First-principles data

CaLaRu4Ge4 [P4/mmm, no. 123] by HSE03 => density of states within about 0.2 eV of the Fermi level 0.378 states/eV per atom
Ta2AlC MAX phase [P6_3/mmc, no. 194], at 15 gigapascals by optB88-vdW => density of states within about 0.2 eV of the Fermi level 0.305 states/eV per atom
ZrNi2In5 [I4/mmm, no. 139], under biaxial strain of +1.5% in the (001) plane, other dimensions fixed by GGA-PBEsol => density of states within about 0.2 eV of the Fermi level 0.379 states/eV per atom, energy relative to the unstrained cell 5.603 meV/atom, mean in-plane stress, positive in tension 3.195 GPa
FeP2S4 [C2/m] by GGA-PBEsol => density of states within about 0.2 eV of the Fermi level 0.435 states/eV per atom, shear modulus (Hill average) 47.21 GPa, Young's modulus (Hill average) 106.2 GPa, Poisson's ratio (Hill average) 0.125, longitudinal speed of sound in a polycrystal 5.477 km/s, transverse speed of sound in a polycrystal 3.585 km/s
ZrPd2Cu [I4/mmm, no. 139], biaxial ε_∥ = -3%, (110) plane by r²SCAN => density of states within about 0.2 eV of the Fermi level 0.383 states/eV per atom, mean Fermi velocity 5.235 10⁵ m/s, energy relative to the unstrained cell 30.15 meV/atom, mean in-plane stress, positive in tension -10.36 GPa
LaMnNP [P4/nmm, no. 129] by r²SCAN => density of states within about 0.2 eV of the Fermi level 0.138 states/eV per atom, spin polarisation near the Fermi level 22.37 %, largest spin moment on one atom 1.970 μB
PdTe [Fm-3m, no. 225], biaxial ε_∥ = +1.5%, (001) plane by r²SCAN+rVV10 => density of states within about 0.2 eV of the Fermi level 0.585 states/eV per atom, mean Fermi velocity 9.860 10⁵ m/s, energy relative to the unstrained cell 6.824 meV/atom, mean in-plane stress, positive in tension 3.330 GPa
Nb2MoTe6 [C2/m, no. 12] by r²SCAN+rVV10 (remark: doubtful) => density of states within about 0.2 eV of the Fermi level 0.295 states/eV per atom